First-principles data

Q: What does rev-vdW-DF2//r2SCAN+rVV10 give for BF3(ads) on a-SiO2, OH site density 4.1 /nm² (coverage 0.69 per nm², intact) (remark: the same calculation in r2SCAN+rVV10 missed its lab check; one small patch, and a learned potential made the glass; the surface is metastable, as it has a lower form; at best metastable, as a reacted form is lower in r2SCAN+rVV10)?
A: The adsorption energy (negative if bound) is -0.66 eV.

Q: What does CCSD(T)-corrected RPA+rSE//r2SCAN+rVV10 give for pyridine adsorbed on β-Si3N4(0001) with 6.0 NH2 and 6.0 NH per nm² (coverage 0.67 per nm², intact) (remark: not checked against measurements)?
A: The adsorption energy (negative if bound) is -0.37 eV.

Task: estimate the r2SCAN+rVV10 result for SF6 adsorbed on H-terminated Si(111), with one H on each top Si atom (coverage 0.87 per nm², intact) (remark: not checked against measurements).
Answer: adsorption energy (negative if bound) -0.17 eV

Task: estimate the r2SCAN+rVV10 result for ClF3 adsorbed on bare monoclinic HfO2(-111) (coverage 0.76 per nm², intact) (remark: not checked against measurements; at best metastable, as a reacted form is lower in r2SCAN+rVV10).
Answer: adsorption energy (negative if bound) -1.88 eV

Q: What does r2SCAN+rVV10 give for CoCp(CO)2 adsorbed on amorphous Al2O3 with 7.2 OH per nm² (coverage 0.90 per nm², intact) (remark: not checked against measurements; one small patch, and a learned potential made the glass; the surface is metastable, as it has a lower form)?
A: The adsorption energy (negative if bound) is -0.91 eV.

Q: What does rev-vdW-DF2 give for H2 adsorbed on Ru(0001) precovered with 0.6 cymene per nm² (1.59 nm² cell, cymene: p-cymene) (remark: this method missed its lab check on clean surfaces)?
A: The adsorption energy (negative if bound) is -0.48 eV.

Q: What does r2SCAN+rVV10//rev-vdW-DF2 give for N2 adsorbed on Mo(110) (remark: the same calculation in rev-vdW-DF2 missed its lab check)?
A: The adsorption energy (negative if bound) is -1.80 eV and the formation energy (against NH3(g) and H2(g)) is 0.19 eV.